{"compound": "Zn impurity at the Σ9 (114)[1-10] symmetric tilt grain boundary in body-centered cubic Mo", "system": "substituting for Mo 2.9 Å from the boundary plane, one solute atom per 0.84 nm²", "method": "DFT-r2SCAN", "remark": "this method missed its lab check", "segregation energy ΔE_seg from a bulk Mo substitutional site (negative if bound) [eV]": -0.04}